DFT results

CsAsF4 (P21) | r²SCAN | mean Bader atomic volume of cesium: 36.4 Å³ | mean Bader atomic volume of arsenic: 16.2 Å³ | mean Bader atomic volume of fluorine: 16.8 Å³
ScHfN2 (P4/mmm) | r²SCAN | mean Bader atomic volume of scandium: 8.7 Å³ | mean Bader atomic volume of hafnium: 11.0 Å³ | mean Bader atomic volume of nitrogen: 13.0 Å³
CaCu4Au8 (I4/mmm) | r²SCAN | mean Bader atomic volume of calcium: 13.0 Å³ | mean Bader atomic volume of copper: 11.4 Å³ | mean Bader atomic volume of gold: 19.8 Å³
Zr4In3 (P6/mmm) | r²SCAN | mean Bader atomic volume of zirconium: 20.3 Å³ | mean Bader atomic volume of indium: 24.6 Å³
CaNi2P4 (Fddd) | r²SCAN | mean Bader atomic volume of calcium: 13.9 Å³ | mean Bader atomic volume of nickel: 13.2 Å³ | mean Bader atomic volume of phosphorus: 18.2 Å³
Cu5Ge2 (Cmcm) | r²SCAN | mean Bader atomic volume of copper: 11.9 Å³ | mean Bader atomic volume of germanium: 16.5 Å³
Sr2Rh4ZnGe3 (P-4m2) | r²SCAN | mean Bader atomic volume of strontium: 17.3 Å³ | mean Bader atomic volume of rhodium: 21.2 Å³ | mean Bader atomic volume of zinc: 14.2 Å³ | mean Bader atomic volume of germanium: 17.5 Å³
NaBaBS3 (C2/m) | r²SCAN | mean Bader atomic volume of sodium: 8.9 Å³ | mean Bader atomic volume of barium: 27.5 Å³ | mean Bader atomic volume of boron: 4.5 Å³ | mean Bader atomic volume of sulfur: 32.5 Å³
EuSnF7 (P2_1) | r²SCAN | mean Bader atomic volume of europium: 14.3 Å³ | mean Bader atomic volume of tin: 9.2 Å³ | mean Bader atomic volume of fluorine: 15.6 Å³
monoclinic chromium(III) chloride | r2SCAN+U+rVV10 | mean Bader atomic volume of chromium: 9.0 Å³ | mean Bader atomic volume of chlorine: 26.7 Å³
K2EuI4 (Pbam) | r2SCAN+rVV10 | mean Bader atomic volume of potassium: 22.7 Å³ | mean Bader atomic volume of europium: 22.6 Å³ | mean Bader atomic volume of iodine: 55.9 Å³
YNbGa (P4/nmm) | r²SCAN | mean Bader atomic volume of yttrium: 17.4 Å³ | mean Bader atomic volume of niobium: 19.6 Å³ | mean Bader atomic volume of gallium: 28.5 Å³
In6SnTe10 (C2) | r2SCAN+rVV10 | mean Bader atomic volume of indium: 23.1 Å³ | mean Bader atomic volume of tin: 28.3 Å³ | mean Bader atomic volume of tellurium: 43.9 Å³
LuAl3(BO3)4 (R32) | r²SCAN | mean Bader atomic volume of lutetium: 12.1 Å³ | mean Bader atomic volume of aluminum: 3.2 Å³ | mean Bader atomic volume of boron: 1.4 Å³ | mean Bader atomic volume of oxygen: 12.6 Å³
RaFe2(PO4)2 (P-1) | r2SCAN+U | mean Bader atomic volume of radium: 28.1 Å³ | mean Bader atomic volume of iron: 9.1 Å³ | mean Bader atomic volume of phosphorus: 2.8 Å³ | mean Bader atomic volume of oxygen: 14.4 Å³
Ba2Ga2Ge2As (C2/m) | r²SCAN | mean Bader atomic volume of barium: 29.0 Å³ | mean Bader atomic volume of gallium: 19.9 Å³ | mean Bader atomic volume of germanium: 27.1 Å³ | mean Bader atomic volume of arsenic: 38.2 Å³